DFT results

C: diamond with 1 Si added and 2 C removed, structure d29ce4 | r2SCAN | energy relative to the initial configuration -4.58 eV
Si: silicon with 1 Cu, 1 Si and 2 H added, in charge state +1, structure 7d1cb1 | PBEsol | energy relative to the initial configuration -1.50 eV
HfO2: monoclinic HfO2 with 2 N added and 1 O removed, in charge state −2, structure 0c79f7 | PBEsol | energy relative to the initial configuration -1.53 eV
GaN: GaN with 2 N added, in charge state +1, structure 2c4e7c | PBEsol | energy relative to the initial configuration -0.53 eV
MgO: MgO with 1 B, 1 O and 2 H added, and 2 Mg removed, in charge state −1, structure d0785a | PBEsol | energy relative to the initial configuration -7.52 eV
SiO2: α-quartz with 2 C, 1 O and 2 H added, structure 20450a | PBEsol | energy relative to the initial configuration -7.32 eV
BN: monolayer hexagonal BN with 1 O added, and 2 B and 1 N removed, structure 0a3057 | PBEsol | energy relative to the initial configuration -1.57 eV
ZrO2: monoclinic ZrO2 with 1 Nb added, and 2 O and 1 Zr removed, in charge state +2, structure 5d61eb | PBEsol | energy relative to the initial configuration -0.26 eV
SiC: 4H-SiC with 2 N and 1 Si added, structure be3692 | PBEsol | energy relative to the initial configuration -0.72 eV
InP: InP with 2 C and 2 O added, and 1 In and 1 P removed, in charge state −2, structure f449ab | PBEsol | energy relative to the initial configuration -3.00 eV
Al2O3: the α-Al2O3(0001) surface with 2 Al and 2 F added, and 1 O removed, structure fea14a | PBEsol | energy relative to the initial configuration 0.09 eV
GaAs: GaAs with 3 As removed, in charge state −1, structure 10a554 | PBEsol | energy relative to the initial configuration -0.30 eV